Calculated properties

crystal  symmetry  case  method  remark  result
Mn1 Mo1 V2  Pmma, no. 51  -  PET-OMat-S (machine-learned potential)  -  formation energy -0.17 eV/atom
Ba1 N3 W1(010) surface  C2/m, no. 12  7.7 Å film  r2SCAN  -  EA 1.74 eV
C4 P2 Sn2 Ti7 W1  Cm, no. 8  close pair  r2SCAN  -  minimum distance between the two tungsten atoms 2.876 Å
In2 Ta1 Ti3  P4/mmm, no. 123  Nb atom occupying a Ta lattice site, 1 in 4  r2SCAN  -  lattice constant a 3.315 Å; c-axis length 10.12 Å; mean distance between the dopant and its 8 nearest neighbours 2.771 Å; relative change in mean atomic volume 0.064 %
C7 Sn1  P4̄3m, no. 215  -  HISS  doubtful: it includes the strain energy of another functional's geometry  ΔH_mix from the Fd3̄m end members Sn and C 1453 meV atom⁻¹
In2 Mg1 Rh3(101̄0) surface  P3̄m1, no. 164  11.6 Å film  LDA  -  electronic DOS in a window of about ±0.2 eV centered on the Fermi energy 0.427 states/eV per atom
Co1 Si1 Sr1(100) surface  P4/nmm, no. 129  3.9 Å film  mBEEF  -  calculated band gap 0.00 eV
Nb4InGaB2  P-6m2  -  r2SCAN+rVV10  -  electronic DOS in a window of about ±0.4 eV centered on the Fermi energy 0.307 states/eV per atom
Ba1 S1 Se1  Cmcm, no. 63  -  rev-vdW-DF2  -  lowest ω_opt(Γ) (< 0 if imaginary) -26.11 1/cm
Br3 Cs1  R3̄m, no. 166  S atom occupying a Br lattice site (2-fold site), 1 in 24  AM05  -  total magnetic moment per cell 0.999 Bohr magnetons; maximum site-projected spin moment 0.405 Bohr magnetons
Rb2AcOsO6  Fm-3m  -  r2SCAN  -  lattice constant a 8.708 Å
Ga2 In1 Mg5  C222, no. 21  -  PBEsol  -  electronic DOS in a window of about ±0.4 eV centered on the Fermi energy 0.404 states/eV per atom; mixing energy relative to In₃Ga and Mg₃Ga in the I4/mmm structure -28.77 meV atom⁻¹
Bi1 Cu6 Sb1 Te8  Amm2, no. 38  -  SCAN+rVV10  -  electronic DOS in a window of about ±0.4 eV centered on the Fermi energy 0.426 states/eV per atom
reidite (ZrSiO₄)  -  Ga atom occupying a Si lattice site, 1 in 10  optB88-vdW  doubtful: it includes the strain energy of another functional's geometry  ΔE_sub 4.57 eV
Mg2 Sr3  P4/mbm, no. 127  K atom occupying a Sr lattice site (14-fold site), 1 in 24  MS1  doubtful: it includes the strain energy of another functional's geometry  ΔE_sub 0.48 eV
B6 V2 W1  P6/mmm, no. 191  -  r2SCAN  doubtful  electronic DOS in a window of about ±0.2 eV centered on the Fermi energy 0.370 states/eV per atom
As3 Ga3 In1 P1(010) surface  P1, no. 1  4.0 Å film  r2SCAN+D3(BJ)-ATM  -  ionization potential (IP) 5.49 eV
hexagonal Mn₃Sn  P6₃/mmc, no. 194  Ge atom occupying a Sn lattice site, 1 in 6  HSE06  -  electronic DOS in a window of about ±0.4 eV centered on the Fermi energy 0.505 states/eV per atom; spin polarization P close to the Fermi level -56.64 %; total magnetic moment per cell 72.88 Bohr magnetons; maximum site-projected spin moment 4.130 Bohr magnetons
parahibbingite (H₃Fe₂O₃Cl)  -  Co atom occupying a Fe lattice site (4-fold site), 1 in 8  r2SCAN  doubtful: the reference from which the result counts may be unsound  ΔE_sub 0.08 eV
Co2 Y3  -  (0001) slab, about 12 Å thick  HSE06  -  calculated band gap 0.00 eV
CrCo2  Cmcm  -  MEAM (force field)  without LO-TO splitting  ω_max(Γ) 241 1/cm
Ga5 N2 P2 Sb1(112̄0) surface  R3m, no. 160  3.6 Å film  PBEsol  -  specific surface energy 0.28 J/m2
SrCaMo2O8  I-4m2  neutral Sr interstitial, 36-atom cell  optB88-vdW  -  total magnetic moment per cell 0.001 Bohr magnetons; maximum site-projected spin moment 0.000 Bohr magnetons
Ni2Cu  C2/c  (001) surface, 4.0 Å film  HSE06  doubtful: it includes the strain energy of another functional's geometry  specific surface energy 1.24 J/m2
Hf1 Se8 Sn1 Zr2  P3̄m1, no. 164  vanadium atom occupying a Hf lattice site, 1 in 4  DSH  -  maximum site-projected spin moment 1.466 Bohr magnetons
Nb5 Ta2  C2/m, no. 12  Ti atom occupying a Nb lattice site (next to 9 Nb and 5 Ta), 1 in 20  PET-MAD-S 1.6 (machine-learned potential)  -  ΔE_sub 0.05 eV
Sn4GeTe5  I4  -  HSE06  -  calculated band gap 0.70 eV
ordered Ta₀.₅Nb₀.₅N  P3̄m1, no. 164  neutral N-site vacancy, 36-atom cell  PBEsol  -  electronic DOS in a window of about ±0.4 eV centered on the Fermi energy 0.371 states/eV per atom
Ca3 In2 Mg3  P6̄2m, no. 189  neutral In-site vacancy, 24-atom cell  LDA  -  electronic DOS in a window of about ±0.4 eV centered on the Fermi energy 0.726 states/eV per atom
Mn2 Ni4 Zn3(110) surface  C2/m, no. 12  9.9 Å film  HSE06  doubtful: it includes the strain energy of another functional's geometry  specific surface energy 1.58 J/m2
L12 MnPt₃  -  Ru atom occupying a Pt lattice site, 1 in 24  r2SCAN  doubtful  electronic DOS in a window of about ±0.4 eV centered on the Fermi energy 0.694 states/eV per atom; spin polarization P close to the Fermi level 12.89 %; total magnetic moment per cell 33.5 Bohr magnetons; maximum site-projected spin moment 4.128 Bohr magnetons
Ru3Ir2NiAl2  P4/mmm  (110) surface, 9.6 Å film  optB88-vdW  -  E_vac − EF 4.94 eV